LDA on r2SCAN+rVV10 geometries gives a free-standing HfO2 slab (parent phase: polar orthorhombic Pca21, orientation: (100), cation layers: 6) (polar axis ∥ c, 1 O removed and 1 NH put in instead at each surface of a 25 Å² cell) (remark: not checked against measurements; the bare film is only metastable) an energy change from the bare film (per O replaced by NH, taking up NH3 and giving off H2O, negative if favorable) of 0.922 eV.
LDA on r2SCAN+rVV10 geometries gives an unsupported 8-cation-layer Hf0.5Zr0.5O2 (100) slab cleaved from the tetragonal P42/nmc phase (orientation given in the axes of a 3.6 × 3.6 × 5.2 Å cell, Hf planes alternating with Zr planes, 2 H2O per surface, in-plane cell area 37 Å²) (remark: the same calculation in r2SCAN+rVV10 missed its lab check; the bare film is only metastable) an energy change from the bare film (per H2O taken up, negative if favorable) of -2.100 eV.